| Formula | Symmetry | System | Theory | Remark | Result |
|---|---|---|---|---|---|
| an isolated pair of neutral Y and Lu atoms | - | lowest electronic state found, relative to the separate atoms | scalar-relativistic CCSD(T) | not checked against measurements | interaction energy ΔE_int at 0.4 Å 6418.5 eV; interaction energy ΔE_int at 0.45 Å 4525.7 eV; interaction energy ΔE_int at 0.6 Å 1680.6 eV; interaction energy ΔE_int at 0.7 Å 945.7 eV; interaction energy ΔE_int at 0.8 Å 565.9 eV; interaction energy ΔE_int at 0.9 Å 348.8 eV |
| OH-terminated amorphous SiO₂ (4.1 OH nm⁻²) | - | reaction O-H* + SiHCl3 → O-SiCl3* + H2 (first ligand exchange), 1.45 nm² cell | r2SCAN+rVV10 | one patch of a glass that a learned potential made | highest occupied level of the slab relative to the vacuum level before the reaction -8.14 eV; E_LUMO of the slab vs. vacuum (before the step) -1.94 eV; transition-state shift in the cell's outward dipole with respect to the surface before the reaction step -0.45 e Å |
| gaseous VBr2 | - | name: vanadium dibromide | r2SCAN-D4//ωB97X-D3(BJ) | not checked against measurements | vertical ionisation energy (VIE) 9.00 eV; adiabatic ionization energy 8.57 eV; VEA 1.63 eV; EA (adiabatic) 1.75 eV; anion vertical detachment energy 1.98 eV |
| Si + Ti system (two neutral atoms in free space) | - | lowest electronic state found | scalar-relativistic r2SCAN | - | HOMO eigenvalue at an interatomic distance of 0.15 Å -5.30 eV; HOMO eigenvalue at an interatomic distance of 0.2 Å -4.76 eV; HOMO eigenvalue at an interatomic distance of 0.25 Å -4.18 eV; HOMO eigenvalue at an interatomic distance of 0.3 Å -3.77 eV; HOMO eigenvalue at an interatomic distance of 0.35 Å -3.02 eV; HOMO eigenvalue at an interatomic distance of 0.4 Å -3.38 eV |
| B32 InLi | - | r2SCAN structure | r2SCAN + Boltzmann transport with a constant mean free path | this method missed its lab check; the lattice has imaginary phonons at 295 K in one or more functionals; the mean Hall coefficient's sign depends on the scattering that is assumed; the bands' parts of the mean Hall coefficient nearly cancel, so unequal scattering could change even its sign | 295 K ordinary Hall coeff. (low field, − for electrons, + for holes) -1.30 ×10⁻¹⁰ m³/C |
| solid Al(C17H32N3)(Me)2 (C17H32N3 has SMILES CCN(CC)C(=NC1CCCCC1)[N-]C1CCCCC1) | - | molecular crystal, space group C2/c, 2 formula units per primitive cell | rev-vdW-DF2 | this method missed its lab check on differences between like compounds; this functional's sublimation energies depend on the pseudopotentials | static sublimation energy without vibrational contributions 142.3 kJ mol⁻¹; subl. enthalpy (298 K) 138.9 kJ mol⁻¹; energy cost of breaking up the lattice into free molecules without geometry relaxation 146.8 kJ mol⁻¹; negative of the intramolecular strain energy in the crystal -4.5 kJ mol⁻¹ |
| cubic Y2O3 | Ia-3 | S on O's site | DD-RSH-CAM | this charge state isn't settled | distance between S and its nearest neighbor Y in the -1 charge state 2.49 angstrom; off-center distance of the S dopant, charge state -1 0.39 angstrom; distance between S and its nearest neighbor Y in the -2 charge state 2.51 angstrom; off-center distance of the S dopant, charge state -2 0.38 angstrom |
| amorphous Ga-Zn-O with Ga:Zn = 5:1 | - | Ga atom (with a share of the trapped electrons; neighbours O at 1.84, 1.95 and 1.95 Å; nearest metal Ga at 2.41 Å; 2.42 Å from the defect) at interstitial H (charge -1; as a hydroxyl; nearest metals Ga at 2.3 Å, Ga at 2.4 Å, Ga at 2.4 Å, Ga at 2.9 Å and Ga at 3.0 Å) | r2SCAN meta-GGA | a learned potential made the glass; metals trap two of the electrons, and in HSE06 such forms are almost never as stable as charge +1 | sphere-projected s population difference for the same atom (defective minus defect-free) 0.07 |
| HfCl₄ adsorbed on single-layer WS₂ without a substrate | - | coverage 0.72 per nm², intact | HSE06-D3//r2SCAN+rVV10 | not checked against measurements | E_slab+ads − E_slab − E_ads,free -0.79 eV |
| MoOBr₄–MoSi₂(110) adsorption system (tetragonal substrate, molybdenum/silicon surface termination) | - | - | RPBE//rev-vdW-DF2 | the same calculation in rev-vdW-DF2 missed its lab check on binding energies | harmonic ΔG_ads at 200 °C, 10 Pa -2.12 eV; harmonic ΔG_ads at 300 °C, 10 Pa -1.84 eV; harmonic ΔG_ads at 400 °C, 10 Pa -1.56 eV |
| (Sr, F) co-doped rutile TiO₂ with 1 Sr replacing Ti and 2 F replacing O in 8 formula units | - | lowest arrangement found, stress-free, space group Imm2, the ideal rutile cell's axes a ≤ b | DFT-LDA | not checked against measurements | unit-cell edge length a 4.898 angstrom; b 4.898 angstrom; cell length c 2.960 angstrom; V/f.u. 35.00 Å³; greatest deviation of any interaxial angle from 90° 9.7 ° |
| Sc atom dissolved interstitially in amorphous Al₂O₃ | - | charge +3, mean over cells | r2SCAN meta-GGA | a learned potential made the glass | Bader charge on the scandium (Sc) atom at the migration transition state 2.06 e; total magnetization at the diffusion saddle point 0 μB; NN distance of Sc (migration transition state, TS) 1.94 angstrom; deformation energy of the glass at the diffusion transition state 7.33 eV |